Simulation summary

According to r2SCAN, the Li₅BeMn₂N₃S(010) surface (Pc) (remark: perhaps lowered by a distortion) has a surface energy per unit area of 0.99 J/m^2.
According to r2SCAN+U, Cr₂Si₅O₁₂ (F222) has an atomic volume of 13.7 Å³ per atom.
At the r2SCAN level, B1 MgSe (spin polarisation off) shows a calculated Eg of 2.47 eV. Experimentally, MgSe (zincblende, F-43m) has a band gap of 4.0 eV.
According to r2SCAN, MnNb₄Te₄ (P4/m) has a site magnetic moment (max.) of 2.05 μ_B, a Js of 0.00 T, an abs((N_↑ − N_↓)/(N_↑ + N_↓)) at EF of 0.00 % and a FM stabilisation energy against the most favourable competing order of -20 meV per magnetic atom.
According to r2SCAN, Co₂Hf₂NbN₅ (C2/m) has an atomic volume of 10.9 Å³ per atom.
According to r2SCAN, Ti2WB2C2 (P-6m2) has an E_f of -0.71 eV/atom.
At the r2SCAN level, the Fe₂CoNi(211) surface (Fm3̄m) shows a work function Φ of 4.29 eV.
At the diffusion Monte Carlo on cohesion (with LDA's fixed nodes) level, Be₄SiN₄ (Cm) shows a DMC cohesive energy of 5.44 eV/atom.
According to r2SCAN+rVV10, ZrC2O6 (P-1) has a volumetric mass density of 3.07 g/cm³, an energy above the lowest-energy combination of other phases of 50 meV/atom and a cohesive energy (E_coh) of 6.42 eV/atom.
According to r2SCAN, the Ag₁₂Au₁₇(100) surface (I4̄3m) has a surface energy per unit area of 0.80 J/m^2.
At the r2SCAN level, the (0001) surface of Mn2Ni3Ga (P-3m1) shows a work function Φ of 4.82 eV.
According to PBEsol+DMFT at 600 K with a fixed double counting, Ti₂MoFe₆ (P6₃/mmc) (double counting: fixed, bands: pbesol, kelvin: 600) has a proportion of states on the magnetic ions at the poorer edge of the DMFT band gap, defined as 0 if the gap is absent or set by a broad band of 0.00 %.